DFT results

compound	symmetry	case	functional	E_vac − E_F [eV]
B4OsW	P-6m2, No. 187	(11-20) face	r2SCAN	4.9
Al12Pt	Cmmm, No. 65	(061) face	r2SCAN	4.2
LiPd2Y	Fm-3m, No. 225	(331) face	r2SCAN	3.5
AcB2Rh2	Fddd, No. 70	(111) face	r2SCAN	2.2
PdGeP	Pbca	(013) surface	r²SCAN+rVV10	4.8
Cu3Mg5Sb5	Imm2, No. 44	(010) face	r2SCAN	4.5
ThCr2Si2-type As2BaNi2	-	(101) face, nonmagnetic calculation	r2SCAN	4.1
MnV	P4/nmm, No. 129	(100) face, nonmagnetic calculation	PBE	4.0
Al4CaNi2Si3	P-3m1, No. 164	(01-12) face, nonmagnetic calculation	r2SCAN	3.8
CaBe2Ge2-type As2BaPt2	-	(103) face	r2SCAN	3.7
HNiZr	Cmcm, No. 63	(150) face, nonmagnetic calculation	r²SCAN+rVV10	4.0
La2C2Te	Cmcm	(010) surface	r²SCAN+rVV10	3.2
CuSb2Ti5	I4/mcm, No. 140	(101) face	r2SCAN	3.8
C2Te2Th2Tl	C2/m, No. 12	(001) face	r²SCAN+rVV10	3.6
In3Lu	Pm-3m, No. 221	(110) face	PBE	3.9
SrPt	P63/mmc	(10-10) surface	r2SCAN	2.0
Hf2Hg	I4/mmm, No. 139	(001) face, another cut of the same face	r²SCAN+rVV10	4.1
Al2Ir3Pt2Zr	P4/mmm, No. 123	(114) face	r2SCAN	5.0
Fe2SiTi	Fm-3m, No. 225	(110) face, nonmagnetic calculation	r2SCAN	4.4
K2Pt3Tl5	P6/mmm	(0001) surface	r2SCAN	1.5
Hf2Te	P4/nmm	(001) surface	r2SCAN	3.9
BaSi2	P6/mmm	(10-11) surface	PBE	3.2
GaGeLi	F-43m, No. 216	(110) face	r²SCAN+rVV10	3.7
CaNi4Zr	F-43m, No. 216	(100) face, nonmagnetic calculation	r2SCAN	3.4